First-principles data

Q: What does HSE give for Pt2HgSe3 [No. 164] (r2SCAN-relaxed structure) (remark: this method found a gap on its coarse mesh, which may be false)?
A: The G/A (ballistic) across (0001) is 0.0789 ×10¹⁵ S/m², the G/A (ballistic) across (10-10) is 0.0983 ×10¹⁵ S/m², the G/A (ballistic) across (11-20) is 0.0985 ×10¹⁵ S/m² and the G/A (ballistic) across (10-11) is 0.0875 ×10¹⁵ S/m².

Task: estimate the PBEsol + Landauer transport result for S substituting for Si at the (112)[1-10] symmetric tilt grain boundary in C11b MoSi2 (1.22 solute atoms per nm²) (remark: the same calculation in r2SCAN missed its lab check on pure metals' clean boundaries; the functionals differ widely on the added resistance; may not be converged; sensitive to the cell, as the crystal has few channels).
Answer: ΔRA relative to the clean boundary -0.1 fΩ m², specific resistance (resistance × area) 13.6 fΩ m², 1 − T̄ (T̄ = mean electron transmission probability) 66.3 % and areal Landauer conductance 0.04862 ×10¹⁵ S/m²

Q: What does LAK + Landauer transport give for the MnP-type NiSi (110) twin boundary with Zn in place of Ni (2.94 at/nm² of solute) (remark: the same calculation in r2SCAN missed its lab check on pure metals' clean boundaries; the solute changed the boundary's structure; may not be converged)?
A: The ΔRA relative to the clean boundary is 0 fΩ m², the specific resistance (resistance × area) is 1.19 fΩ m², the 1 − T̄ (T̄ = mean electron transmission probability) is 41.6 % and the areal Landauer conductance is 0.3499 ×10¹⁵ S/m².

Q: What does r2SCAN+rVV10 give for the etch step (*O)2SiF(OH) + HF(g) + HF(g) → (*O)SiF2(OH) + *OH + HF(g) (HF breaking the Si-O back bond, with a second HF as the proton's relay) on a-SiO2, surface OH number density = 4.1 per nm² (Si site with initial d(Si–F) = 1.59 Å and d(Si–O) = 1.59, 1.61, 1.63 Å, 1.45 nm² supercell) (remark: this method missed its lab check on barriers; one patch of a glass that a learned potential made; one site of one small amorphous model; the reference surface relaxed to a lower form; the surface is metastable, as it has a lower form)?
A: The intrinsic activation energy (relative to the adsorbed reactant) is 0.82 eV, the transition state energy with respect to the separated reactants is -0.44 eV and the reverse activation energy from the adsorbed products is 0.64 eV.

Task: estimate the CCSD(T)//ωB97X-D3(BJ) result for the gas-phase dissociative ionization e⁻ + CF2=CFCH=CH2 → CH2CHCFCF⁺ (rearranged) + F + 2 e⁻ (parent molecule: 1,1,2-trifluoro-1,3-butadiene).
Answer: thermodynamic threshold energy at 0 K 12.48 eV

Q: What does r2SCAN+rVV10 give for Hf0.5Zr0.5O2 (polar orthorhombic Pca2₁) doped with Al on 6.25% of the cation sublattice and charge-balanced by vacancies on 1.56% of O sites ((111) epitaxial film, +1% biaxial strain, alloy modeled by one Hf15Zr15Al2O63 SQS)?
A: The V/N_cation is 33.53 Å^3, the mean polar off-site displacement of the anion sublattice from fluorite is 0.230 Å and the average in-plane normal stress, (σ_1 + σ_2)/2, tension positive is 2.7 GPa.

Q: What does harmonic transition-state theory on r2SCAN+rVV10//rev-vdW-DF2 give for CH2CHCH* → C2H2* + CH2* on Cu(111) (remark: the same calculation in rev-vdW-DF2 missed its lab check on barriers)?
A: The log10 of the forward rate coefficient in s⁻¹ at 200 °C is -2.0, the log10 of the forward rate coefficient in s⁻¹ at 300 °C is 0.6, the log10 of the forward rate coefficient in s⁻¹ at 400 °C is 2.5 and the log₁₀(k_−1/s⁻¹), reverse step, per site with θ = 1 for each reacting adsorbate, T = 300 °C is 6.8.

Q: What does r2SCAN+rVV10 give for Er-doped tetragonal (P42/nmc) HfO2 with Er on 12.5% of cation sites and compensating vacancies on 3.12% of O sites (zero stress, one Hf28Er4O62 special quasirandom structure (SQS)) (remark: the tetragonal cell is distorted, and is tetragonal only on average)?
A: The V/N_cation is 33.31 Å^3.

Q: What does a collision-limit estimate on r2SCAN-D4//PBE0-D3(BJ) give for the gas-phase reaction TaCl4(OCH2CF3) → TaCl4 + OCH2CF3 (remark: not checked against measurements)?
A: The upper bound on log10(k∞/s⁻¹) at 200 °C is -21.7, the upper bound on log10(k∞/s⁻¹) at 300 °C is -14.4 and the upper bound on log10(k∞/s⁻¹) at 400 °C is -9.3.

Q: What does HSE06-D3//r2SCAN+rVV10 give for AlCl3 adsorbed on amorphous HfO2 with 6.7 OH per nm² (coverage 0.84 per nm², intact) (remark: not checked against measurements; one small patch, and a learned potential made the glass; counts from the monomer, though the vapour can be largely dimers; a bond of the surface opens)?
A: The adsorption energy, defined as E(adsorbate/surface) − E(surface) − E(free adsorbate) is -3.13 eV.

Q: What does r2SCAN+rVV10 give for a surface N atom (bonded to 4 Ga; 2.5 Å below the surface's top heavy atom; one of 12 alike) of GaN(0001) with 0.75 ML OH and 0.25 ML H2O together capping every top Ga atom (remark: the slab has an unscreened polarization field; the surface is metastable, as it has a lower form)?
A: The N-Ga bond length (min) is 1.92 Å and the longest N–Ga bond length is 1.95 Å.

Task: estimate the transition-state theory on r2SCAN+rVV10 result for one HCl molecule in P-doped amorphous SiO2 (PSG) with eight Si atoms for every P atom (simulation cell Si32P4O74) (in the ring of 9 Si, 1 P and 10 O forming one cell's limiting constriction, whose centre lies 2.23 Å from the nearest atom of the undistorted network, shortest contact 2.14 Å for H···O) (remark: not checked against measurements; the glass is a bond-switching model; for the intact gas, which may also react with the glass; uncertain by an order of magnitude or more; a real film may be far more permeable).
Answer: log₁₀ gas permeability in mol·m/(m²·s·Pa), that cell, dilute limit, 200 °C -26.4, log₁₀ gas permeability in mol·m/(m²·s·Pa), that cell, dilute limit, 400 °C -23.1 and log₁₀ gas permeability in mol·m/(m²·s·Pa), that cell, dilute limit, 900 °C -19.7

Q: What does ωB97M-V//ωB97X-D3(BJ) give for the ionizing collision of an electron with a free FCN molecule producing CF + N⁺ + 2e (parent molecule: cyanogen fluoride)?
A: The thermodynamic threshold energy at 0 K is 21.76 eV.

Q: What does PBEsol ΔSCF on r2SCAN+rVV10 geometries give for an F atom (bonded to B; accepting 2 H bonds from N; one of 3 alike) of intact adsorbed BF3 on AlN(0001), with NH2 on three in four of the top Al atoms and NH3 on the rest (coverage 1.00 per nm²) (remark: its lab check passed, but had no case like this; the slab has an unscreened polarization field; the slab's own field lowers the top's lines by roughly 0.55 eV against the substrate's)?
A: The fluorine 1s ionisation energy referred to the adsorbate-free surface's vacuum level after calibration against a single measured line is 689.86 eV.

Task: estimate the HSE06 on r2SCAN geometries result for an In atom (neighbours O at 2.11, 2.13, 2.16, 2.17, 2.30 and 2.35 Å; nearest metal Zn at 3.06 Å; 4.73 Å from the defect) at an O vacancy holding one H (charge 0; as H on metal; the missing O was bonded to 2 In and 1 Ga; nearest metals Ga at 1.7 Å, In at 2.3 Å, In at 3.3 Å, Ga at 3.5 Å and Zn at 3.7 Å) in amorphous InGaZnO4 generated with a cooling rate of 270 K/ps (remark: a learned potential made the glass; this form is never the stable one in HSE06).
Answer: site-projected s spin magnetisation (PAW sphere) 0.002 electrons, on-site p spin magnetisation within the PAW radius 0.001 electrons and d-orbital spin population in the atom's PAW sphere 0.000 electrons

Task: estimate the LDA result for ZrO2 (Pca2₁) doped with Ce at 12.5% of the cation sublattice (one Zr28Ce4O64 quasi-random supercell as a single-domain (001) film, equibiaxial strain of 0%, Voigt axes set with 1 on the long axis and 3 on the polarization vector counted from the fluorite structure) (remark: not checked against measurements).
Answer: stiffness tensor element c11 374 GPa, stiffness tensor element c22 387 GPa, stiffness tensor element c33 377 GPa, stiffness tensor element c23 143 GPa, stiffness tensor element c13 138 GPa and stiffness tensor element c12 161 GPa

Task: estimate the HISS result for Fe on C's site in C [Fd-3m] (net spin 0 μB at charge 0 and 1 μB at charge -1).
Answer: offset ΔQ of the potential energy curve minima for charge states 0 and -1 0.95 amu^½ Å and ΔR_max between charge states 0 and -1 0.10 Å

Q: What does PBE0-D3(BJ)//ωB97X-D3(BJ) give for gaseous B(allyl)Me2 (name: (allyl)dimethylborane) (remark: not checked against measurements)?
A: The vertical IE is 9.01 eV and the adiabatic ionization energy (AIE) is 8.44 eV.

Q: What does r²SCAN give for a defect pair of an interstitial O atom and B at the Si position in 4H-SiC (minimum-energy configuration at every charge state) (remark: not checked against measurements)?
A: The acceptor ionization energy (-1/0) is 0.75 eV, the linear pressure coefficient of ε(0/-1) − E_VBM is -15 meV/GPa and the d[E_C − ε(0/-1)]/dP is 18 meV/GPa.

Q: What does harmonic transition-state theory on r2SCAN+rVV10//rev-vdW-DF2 give for decomposition of surface-bound cyclo[C(C(CH3)2)CH(O)CHC(CH2)CHCH] to adsorbed cyclo[C(C(CH2)(CH3))CH(O)CHC(CH2)CHCH] and adsorbed H over Ru(0001) (remark: the same calculation in rev-vdW-DF2 missed its lab check on barriers)?
A: The log10 of the forward rate coefficient in s⁻¹ at 200 °C is 13.0, the log10 of the forward rate coefficient in s⁻¹ at 300 °C is 13.1, the log10 of the forward rate coefficient in s⁻¹ at 400 °C is 13.1 and the log₁₀(k_−1/s⁻¹), reverse step, per site with θ = 1 for each reacting adsorbate, T = 300 °C is 4.6.

Q: What does LDA give for wurtzite-type GaN with zinc substituted on 25% and hafnium on 25% of the cation sites (zero stress, one Ga24Zn12Hf12N48 SQS supercell, coherent switching path through the planar layered-hexagonal structure) (remark: the same calculation in r2SCAN+rVV10 missed its lab check; real films switch at far lower fields)?
A: The homogeneous-switching coercive field from the path's steepest slope, forward is 17.0 MV/cm and the intrinsic coercive field for backward switching, from the steepest slope of the energy path is 18.0 MV/cm.

Q: What does LAK on r2SCAN geometries give for an O atom (bonded to 1 In and 2 Ga; 3.67 Å from the defect) at interstitial H (charge +1; as a hydroxyl; nearest metals In at 2.5 Å, Ga at 2.7 Å, In at 2.7 Å, In at 2.9 Å and Ga at 2.9 Å) in a-In–Ga–Zn–O with cation ratio In:Ga:Zn = 2:1:2 (remark: such values missed their lab check; a learned potential made the glass)?
A: The C_Q (e²qQ/h) of ¹⁷O is 4.08 MHz.

Q: What does HSE give for one F atom replacing one O atom in a-Ga2O3 (O site with O–Ga bonds of 1.83, 1.91 and 1.92 Å before defect formation, ε_F at the CBM, μ = ½E(F2) and ½E(O2)) (remark: a learned potential made the glass; not checked against measurements; one site in one model; the ion has left its site, so it's more like an interstitial near a neutral vacancy)?
A: The ΔE_f (charge -1) is 0.56 eV.

Task: estimate the ωB97M-V/SMD//B3LYP-D4 result for the aqueous cleavage of the Si-Si bond of SiH(GeH3)2-SiH3 (a cluster model of SiGe) by OH⁻ (3 further explicit waters, etchant at 1 mol/L, associative path) (remark: this method missed its lab check).
Answer: gas-phase electronic contribution to ΔG‡ at 25 °C -79.4 kJ mol⁻¹, ΔΔG‡_solv (continuum model, 25 °C) 79.4 kJ mol⁻¹, zero-point energy contribution to the Gibbs free energy of activation at 25 °C 10.0 kJ mol⁻¹, finite-temperature enthalpy correction to the Gibbs free energy barrier (without ZPVE) at 25 °C 0.2 kJ mol⁻¹ and −TΔ‡S (25 °C) 52.2 kJ mol⁻¹